First-principles data

| formula | case | functional | work function [eV] |
|---|---|---|---|
| TaAlSi (tantalum aluminum silicide) | film, in (0001) orientation,, about 11 Å thick, with Ge for the outermost Al | DFT (PBEsol) | 4.18 |